amorphous In-Ga-Zn oxide (In:Ga:Zn = 4:2:3), O atom (bonded to 2 In, 1 Ga and 1 Zn at 1.87 to 2.30 Å), defect-free, quenched sample 6; LAK on r²SCAN geometries (remark: such values missed their lab check; a learned potential made the glass); C_Q(¹⁷O) -1.96 MHz
a-InGaZnO₄ (low density, 4.75 g/cc), O atom (bonded to 1 Ga and 3 Zn at 1.86 to 2.07 Å), quenched structure 4, no defects; LAK on r²SCAN geometries (remark: such values missed their lab check; a learned potential made the glass); C_Q(¹⁷O) -1.44 MHz
amorphous indium-zinc oxide (1:1 In:Zn), O atom (bonded to 3 In at 2.01 to 2.12 Å), quenched structure 4, no defects; LAK on r²SCAN geometries (remark: such values missed their lab check; a learned potential made the glass); C_Q(¹⁷O) 4.40 MHz
amorphous mixed oxide of indium, gallium and zinc in the atomic proportions 4:1:1, O atom (bonded to 3 In and 1 Zn; 3.28 Å from the defect) at an O vacancy holding one H (charge +1; as H on metal; the missing O was bonded to 2 In, 1 Ga and 1 Zn; nearest metals In at 2.1 Å, Ga at 2.1 Å, In at 2.2 Å, Zn at 2.4 Å and Zn at 3.4 Å); HSE06 on r²SCAN geometries (remark: such values missed their lab check; a learned potential made the glass); C_Q(¹⁷O) 2.18 MHz
amorphous mixed oxide of indium, gallium and zinc in the atomic proportions 1:2:1, O atom (of a hydroxyl; neighbours Ga at 1.90 Å (which has 4 O), Ga at 1.97 Å (5 O); H at 0.971 Å; 0.97 Å from the defect) at interstitial H (charge +1; as a hydroxyl; nearest metals Ga at 2.4 Å, Ga at 2.4 Å, Zn at 2.4 Å, Ga at 2.7 Å and Zn at 2.8 Å); LAK on r²SCAN geometries (remark: such values missed their lab check; a learned potential made the glass; the sign means little, as η is near 1); C_Q(¹⁷O) -6.70 MHz; quadrupole asymmetry parameter η 0.82
amorphous mixed oxide of indium, gallium and zinc in the atomic proportions 2:1:2, O atom (bonded to 2 In and 1 Ga; to 2 In, 1 Ga and 1 Zn without the defect; 3.05 Å from the defect) at interstitial H (charge -1; as a hydroxyl; nearest metals Zn at 2.5 Å, In at 2.6 Å, Ga at 2.6 Å, Zn at 2.6 Å and Zn at 2.7 Å); LAK on r²SCAN geometries (remark: such values missed their lab check; a learned potential made the glass; it may ionize in a larger cell; metals trap two of the electrons, and in HSE06 such forms are almost never as stable as charge +1); C_Q(¹⁷O) 4.24 MHz
amorphous mixed oxide of indium, gallium and zinc in the atomic proportions 1:1:4, O atom (bonded to 1 In and 3 Zn; 3.57 Å from the defect) at interstitial H (charge -1; as a hydroxyl; nearest metals In at 2.5 Å, Zn at 2.7 Å, Zn at 2.7 Å, Zn at 2.7 Å and Zn at 2.7 Å); LAK on r²SCAN geometries (remark: such values missed their lab check; a learned potential made the glass; metals trap two of the electrons, and in HSE06 such forms are almost never as stable as charge +1; includes a lasting rearrangement of the glass; the sign means little, as η is near 1); C_Q(¹⁷O) 1.26 MHz
amorphous indium-gallium oxide (3:1 In:Ga), O atom (bonded to 2 In and 1 Ga; 3.08 Å from the defect) at an O vacancy holding one H (charge +1; as H on metal; the missing O was bonded to 4 In; nearest metals In at 2.0 Å, In at 2.4 Å, In at 2.5 Å, In at 2.6 Å and In at 3.2 Å); r²SCAN (remark: such values missed their lab check; a learned potential made the glass); C_Q(¹⁷O) 4.03 MHz; quadrupole asymmetry parameter η 0.68
amorphous mixed oxide of indium, gallium and zinc in the atomic proportions 3:1:2, O atom (bonded to 2 In and 1 Ga; 3.36 Å from the defect) at interstitial H (charge -1; as a hydroxyl; nearest metals Ga at 2.4 Å, In at 2.6 Å, In at 2.7 Å, Zn at 3.3 Å and In at 3.6 Å); LAK on r²SCAN geometries (remark: such values missed their lab check; a learned potential made the glass; it may ionize in a larger cell; metals trap two of the electrons, and in HSE06 such forms are almost never as stable as charge +1); C_Q(¹⁷O) -4.29 MHz
amorphous mixed oxide of indium, gallium and zinc in the atomic proportions 5:1:6, O atom (bonded to 1 In, 1 Ga and 2 Zn; 2.95 Å from the defect) at interstitial H (charge +1; as a hydroxyl; nearest metals Zn at 2.5 Å, Zn at 2.6 Å, In at 2.7 Å, In at 3.0 Å and Zn at 3.3 Å); HSE06 on r²SCAN geometries (remark: such values missed their lab check; a learned potential made the glass); C_Q(¹⁷O) -1.44 MHz
amorphous indium-zinc oxide (1:3 In:Zn), O atom (bonded to 1 In and 3 Zn; 3.04 Å from the defect) at interstitial H (charge +1; as a hydroxyl; nearest metals Zn at 2.1 Å, Zn at 2.4 Å, In at 2.6 Å, In at 2.7 Å and Zn at 2.7 Å); HSE06 on r²SCAN geometries (remark: such values missed their lab check; a learned potential made the glass; includes a lasting rearrangement of the glass; the sign means little, as η is near 1); C_Q(¹⁷O) 1.25 MHz
amorphous mixed oxide of indium, gallium and zinc in the atomic proportions 2:1:1, O atom (bonded to 3 In; 2.86 Å from the defect) at interstitial H (charge +1; as a hydroxyl; nearest metals Ga at 2.4 Å, In at 2.7 Å, In at 2.8 Å, Ga at 2.9 Å and Zn at 3.0 Å); HSE06 on r²SCAN geometries (remark: such values missed their lab check; a learned potential made the glass); C_Q(¹⁷O) 5.09 MHz
a-Ga₂O₃, O atom (bonded to 3 Ga; 2.72 Å from the defect) at an O vacancy holding two H (charge +2; as one H on metal and a hydroxyl; the missing O was bonded to 3 Ga; nearest metals Ga at 1.8 Å, Ga at 1.9 Å, Ga at 2.4 Å, Ga at 3.1 Å and Ga at 3.5 Å); HSE06 on r²SCAN geometries (remark: such values missed their lab check; a learned potential made the glass); C_Q(¹⁷O) 4.96 MHz
amorphous In-Ga-Zn oxide (In:Ga:Zn = 2:1:3), O atom (bonded to 1 In and 3 Zn at 1.90 to 2.16 Å), defect-free, quenched sample 2; LAK on r²SCAN geometries (remark: such values missed their lab check; a learned potential made the glass); C_Q(¹⁷O) 3.10 MHz
amorphous indium-zinc oxide (1:2 In:Zn), O atom (bonded to 2 In and 2 Zn; 2.82 Å from the defect) at interstitial H (charge -1; as H on metal; nearest metals Zn at 1.7 Å, Zn at 1.7 Å, Zn at 1.8 Å, Zn at 2.8 Å and In at 3.2 Å); LAK on r²SCAN geometries (remark: such values missed their lab check; a learned potential made the glass; it may ionize in a larger cell; usually not the lowest form at this charge); C_Q(¹⁷O) 1.64 MHz
amorphous mixed oxide of indium, gallium and zinc in the atomic proportions 1:3:2, O atom (bonded to 2 Ga and 1 Zn; 3.86 Å from the defect) at an O vacancy holding one H (charge -1; as H on metal; the missing O was bonded to 1 In and 2 Ga; nearest metals Ga at 1.5 Å, Ga at 1.7 Å, In at 2.7 Å, Zn at 3.1 Å and In at 3.5 Å); r²SCAN (remark: such values missed their lab check; a learned potential made the glass; metals trap two of the electrons, and in HSE06 such forms are almost never as stable as charge +1); C_Q(¹⁷O) 5.11 MHz; quadrupole asymmetry parameter η 0.49
amorphous indium-gallium oxide (1:2 In:Ga), O atom (bonded to 2 In and 1 Ga; 3.72 Å from the defect) at interstitial H (charge +1; as a hydroxyl; nearest metals Ga at 2.5 Å, In at 2.6 Å, In at 2.6 Å, In at 2.9 Å and In at 2.9 Å); LAK on r²SCAN geometries (remark: such values missed their lab check; a learned potential made the glass; includes a lasting rearrangement of the glass); C_Q(¹⁷O) 3.95 MHz
amorphous mixed oxide of indium, gallium and zinc in the atomic proportions 3:1:1, O atom (bonded to 4 In; 3.72 Å from the defect) at interstitial H (charge -1; as a hydroxyl; nearest metals In at 2.7 Å, In at 2.7 Å, In at 3.0 Å, In at 3.3 Å and In at 3.5 Å); LAK on r²SCAN geometries (remark: such values missed their lab check; a learned potential made the glass; it may ionize in a larger cell; metals trap two of the electrons, and in HSE06 such forms are almost never as stable as charge +1); C_Q(¹⁷O) 2.73 MHz
amorphous In-Ga-Zn oxide (In:Ga:Zn = 2:2:1), O atom (bonded to 2 In, 1 Ga and 1 Zn at 1.83 to 2.44 Å), defect-free, quenched sample 1; LAK on r²SCAN geometries (remark: such values missed their lab check; a learned potential made the glass); C_Q(¹⁷O) 2.66 MHz
amorphous gallium-zinc oxide (1:2 Ga:Zn), O atom (bonded to 2 Ga and 2 Zn at 1.87 to 2.38 Å), quenched structure 2, no defects; r²SCAN (remark: such values missed their lab check; a learned potential made the glass); C_Q(¹⁷O) 3.75 MHz; quadrupole asymmetry parameter η 0.34
amorphous indium-gallium oxide (1:1 In:Ga), O atom (bonded to 4 In; 2.84 Å from the defect) at an O vacancy holding two H (charge 0; as two H on metals; the missing O was bonded to 1 In and 2 Ga; nearest metals Ga at 1.8 Å, In at 2.1 Å, Ga at 2.9 Å, Ga at 3.0 Å and Ga at 3.3 Å); r²SCAN (remark: such values missed their lab check; a learned potential made the glass; includes a lasting rearrangement of the glass); C_Q(¹⁷O) 1.84 MHz; quadrupole asymmetry parameter η 0.19
amorphous mixed oxide of indium, gallium and zinc in the atomic proportions 5:1:3, O atom (bonded to 2 In and 2 Zn at 1.99 to 2.23 Å) (the higher in coupling of 2 such), quenched structure 4, no defects; LAK on r²SCAN geometries (remark: such values missed their lab check; a learned potential made the glass); C_Q(¹⁷O) 2.75 MHz